Simulation summary

derived from the RPA on the volume (on r2SCAN's orbitals) predicts that SrTh2H6 (P-3m1) has a density calculated in the random-phase approximation of 7.29 g/cm3.